DFT results

We ran DFT-PBEsol on ordered In0.4Ga0.6As [R3m, #160] and found that its lattice parameter a is 4.124 Å, its lattice constant c is 50.69 Å, its theoretical density is 5.426 g/cm³, its mean distance to the closest neighbouring atom is 2.496 Å and its shortest interatomic distance d_min is 2.446 Å.
When NiZnSn2 [P-3m1, #164] is calculated with DFT-PBEsol, the lattice parameter a is 4.165 Å, the lattice constant c is 4.973 Å, the theoretical density is 8.034 g/cm³, the mean distance to the closest neighbouring atom is 2.554 Å and the shortest interatomic distance d_min is 2.487 Å.
When VNbO4 [P-421m, #113] is calculated with DFT-PBE, the lattice parameter a is 4.723 Å, the lattice constant c is 5.979 Å, the theoretical density is 5.176 g/cm³, the mean distance to the closest neighbouring atom is 1.983 Å and the shortest interatomic distance d_min is 1.962 Å.
When Sc2Au2SnGe [P-4m2] is calculated with DFT-r2SCAN, the lattice parameter a is 4.491 Å and the lattice constant c is 6.358 Å.